| Formula | Space group | Functional | Remark | net magnetization [μB/atom] |
|---|---|---|---|---|
| Zr9Mo4O3 | P63/mmc | r2SCAN | - | 0.0 |
| tetragonal TiVC | I-42d, tetragonal | r2SCAN | - | 0.0 |
| TeBrCl | P21/c | r2SCAN+rVV10 | - | 0.0 |
| PbLa7Y24O48 | R-3 | HSE06 | the magnetic order is undecided | 0.0 |
| Na2ZrNbSi2O8(PO4) | Cc | r2SCAN | - | 0.0 |
| YHf3N4 | Pm-3m | r2SCAN | - | 0.0 |
| monoclinic Cu2ZnSiTe2Se2 | C2, monoclinic | r2SCAN+rVV10 | - | 0.0 |
| orthorhombic BaLaAlO4 | P212121, orthorhombic | r2SCAN+rVV10 | - | 0.0 |
| beta-Ga2O3 | C2/m | r2SCAN | - | 0.0 |
| IrZn7Ge8As12P4 | P1 | HSEsol | - | 0.0 |
| monoclinic Bi8Ge7NbTe20 | Cm, monoclinic | r2SCAN+rVV10 | the magnetic order is undecided | 0.1 |
| ZnSnF4 | Pnna | r2SCAN+rVV10 | - | 0.0 |